First-principles data

Compound & Space group & Case & Method & Remark & Result \\
\hline
HfSi2 (hafnium disilicide) & Cmcm, no. 63 & C49 phase (c < a < b setting), (100)[001] shear, remaining stress components relaxed to zero & PBEsol & - & τ_true(γ = 1.4%) 1.91 GPa; τ_true(γ = 3.5%) 4.72 GPa; τ_true(γ = 7%) 9.10 GPa; τ_true(γ = 10.5%) 12.8 GPa \\
NiAl3 (nickel trialuminide) & Pnma, no. 62 & cementite-type structure, axes c < a < b, in shear on (110) along [001], other stresses relaxed & r2SCAN & past the peak, where the crystal may have given way & τ_true(γ = 13.6%) 4.52 GPa \\
InP (indium phosphide) & F-43m, no. 216 & ordered alloy formed by replacing 1 out of every 8 P atoms with Si, In8P7Si (F-43m), uncharged cell, pure shear stress on (111) along [11-2], other stresses zero & PBEsol & - & τ_true(γ = 21%) 3.02 GPa; τ_true(γ = 24.5%) 3.31 GPa; τ_true(γ = 28%) 3.52 GPa; τ_true(γ = 31.5%) 3.67 GPa; τ_true(γ = 33.5%) 3.70 GPa; τ_true(γ = 35%) 3.68 GPa \\
TiO2 (titanium dioxide) & P42/mnm, no. 136 & rutile-type, [010] shear of (001) planes, otherwise stress-free & r2SCAN & past the first instability in r2SCAN & τ_true(γ = 3.5%) 4.48 GPa; τ_true(γ = 7%) 8.94 GPa; τ_true(γ = 10.5%) 13.3 GPa; τ_true(γ = 14%) 17.6 GPa; τ_true(γ = 17.5%) 21.7 GPa; τ_true(γ = 21%) 25.6 GPa \\
HfB2 (hafnium diboride) & P6/mmm, no. 191 & AlB2-type, (10-10)[-12-10] shear, other stress components relaxed & r2SCAN & - & τ_true(γ = 1.4%) 3.89 GPa; τ_true(γ = 3.5%) 9.70 GPa; τ_true(γ = 7%) 19.1 GPa; τ_true(γ = 10.5%) 27.9 GPa; τ_true(γ = 14%) 35.1 GPa; τ_true(γ = 17.5%) 40.4 GPa \\
ZrC (zirconium carbide) & Fm-3m, no. 225 & fully relaxed (111)[11-2] shear deformation & RPBE & past the first instability in r2SCAN & τ_true(γ = 17.5%) 27.6 GPa; τ_true(γ = 21%) 31.9 GPa; τ_true(γ = 24.5%) 35.7 GPa; τ_true(γ = 28%) 38.8 GPa; τ_true(γ = 31.5%) 41.4 GPa; τ_true(γ = 35%) 43.0 GPa \\